Computed values

1. ordered In0.5Ga0.5S0.5Se0.5, substitutional bromine on the sulfur site in a sheet, substituted fraction x = 1/9: SevenNet-l3i5 (machine-learned potential) substitution energy -0.2 eV
2. In3GaSe4 [Cm], sheet, 2 layers: PBE+D3(BJ) calculated minimum vertical band gap 1.141 eV
3. MoNb3S8 [R3m], nanosheet, 2 layers thick: PBE+D3(BJ) average distance from each atom to its closest neighbor 2.435 Å, distance between the outermost atomic planes 9.083 Å, average spacing between adjacent layers 5.906 Å
4. TiHfNiFeO6 [R3]: DFT (PBEsol) heat of formation -2.3 eV/atom
5. In4B2P3As3 [Cm]: WC (remark: doubtful: it includes the strain energy of another functional's geometry) heat of formation 0.0 eV/atom
6. Al2InCaAs [P3m1], neutral aluminum vacancy (4-fold site), 30-site supercell: DFT (PBE) D(E) averaged from about 0.4 eV below to about 0.4 eV above E_F 0.350 states/eV per atom
7. HfZr [P-6m2], Sc substituting for Zr, 1 in 18: DFT (PBE) D(E) averaged from about 0.4 eV below to about 0.4 eV above E_F 0.993 states/eV per atom
8. MgZnPI [P3m1], (11-20) surface, 6.4 Å film: optB88-vdW (remark: doubtful: it includes the strain energy of another functional's geometry) surface energy σ 0.5 J/m^2
9. Pb5S4Se [R-3m], (11-20) surface, 4.2 Å film: DFT (PBEsol) surface energy σ 0.3 J/m^2
10. Cd2SSe [Pmn21]: DFT-LDA heat of formation -0.6 eV/atom
11. MnCoPb [P63/mmc], (11-20) surface, 4.5 Å film: PET-OMat-S (machine-learned potential) surface energy σ 0.5 J/m^2
12. ordered In0.5Ga0.5N [Pmn21]: PBEsol+D3 volume 13 A^3/atom
13. wurtzite AlP(11-20), 3.9 Å thin film: DFT-LDA E_vac − E_CBM 3.8 eV
14. PtSn2S3Se3, nanosheet: HSE06@PBE (remark: doubtful) E_vac − E_CBM 4.4 eV
15. ordered Sn0.5Ge0.5O2(001) [P21/c], 10.3 Å thin film: MACE-MPA-0+D3(BJ) (machine-learned potential) surface energy σ 1.6 J/m^2
16. Pt [Fm-3m]: DFT-LDA D(E) averaged from about 0.4 eV below to about 0.4 eV above E_F 1.552 states/eV per atom
17. HfC [P63mc], substitutional nitrogen on the carbon site (site 1 of 2), 6.25% N doping: DFT (PBEsol) (remark: doubtful) total spin magnetic moment of the cell 0.119 μ_B, maximum local spin moment 0.008 μ_B
18. Sc3Y2N5 [C2/m], neutral yttrium on the scandium site (site 2 of 2), 30-site supercell: DFT (PBEsol) average nearest-neighbor outward relaxation at the defect site 0.066 Å, maximum change in position of a host atom 0.067 Å
19. KScBr4 [Cmmm], (010) surface, 5.3 Å film: DFT (PBEsol) E_vac − E_CBM 3.7 eV
20. CrTi2N3 [C2/m]: DFT (PBE) D(E) averaged from about 0.4 eV below to about 0.4 eV above E_F 0.396 states/eV per atom, spin polarization ratio near the Fermi energy -13.84 %, maximum local spin moment 2.181 μ_B
21. NiCu2Li [P4/mmm], Mg substituting for Li, 1 in 8: r²SCAN+rVV10 D(E) averaged from about 0.4 eV below to about 0.4 eV above E_F 0.437 states/eV per atom
22. Pt4Pd2Ge3 [Amm2]: PET-OMAD-S (machine-learned potential) polycrystalline shear modulus in the Voigt-Reuss-Hill approximation 38.71 GPa, polycrystalline Young's modulus (Hill) 108.8 GPa, max. Γ phonon freq. (computed cell) 245.6 cm^-1, enthalpy of mixing ΔH_mix from the P-62m end members Pd2Ge and Pt2Ge 4.592 meV atom⁻¹
23. Ti3CN2 [P-3m1]: DFT (PBEsol) D(E) averaged from about 0.4 eV below to about 0.4 eV above E_F 0.366 states/eV per atom
24. MnB2 [P6/mmm], neutral manganese on the boron site, 24-site supercell: DFT (PBEsol) D(E) averaged from about 0.4 eV below to about 0.4 eV above E_F 0.485 states/eV per atom, spin polarization ratio near the Fermi energy 1.46 %, total spin magnetic moment of the cell 3.624 μ_B, maximum local spin moment 1.923 μ_B